Simulation summary

[r2SCAN] AuIn7 (No. 225): density of states at the Fermi level with spin-orbit coupling = 0.37 per eV per atom
[r2SCAN] MgNi6Sn6 (No. 191): density of states at the Fermi level with spin-orbit coupling = 0.50 per eV per atom